Calculated properties

HfTiMoZn (F-43m, cubic); AM05; formation energy per atom: -0.11 eV per atom
Cu3Al (R-3m, rhombohedral); MACE-MPA-0 (machine-learned potential); formation energy per atom: -0.04 eV per atom; vs expt.: Cu3Al (phase not stated): formation enthalpy -16.8 kcal/mol (298 K)
MgCdHgS3 (Cm, monoclinic); PET-MAD-S 1.6+D3(BJ) (machine-learned potential); formation energy per atom: -0.94 eV per atom
ZrPdGa (P-6m2, hexagonal); PET-OMat-S (machine-learned potential); formation energy per atom: -0.72 eV per atom
ordered Al0.5Ga0.5S (Cm, monoclinic); HSE06+D3(BJ); formation energy per atom: -0.93 eV per atom
AgPd2Sn (P4mm, tetragonal); HSE; formation energy per atom: -0.33 eV per atom
NaIn2SbTe2 (I-4m2, tetragonal); HSE; formation energy per atom: -0.54 eV per atom
Ca4RuN4 (P-1, triclinic); r2SCAN+rVV10; formation energy per atom: -0.82 eV per atom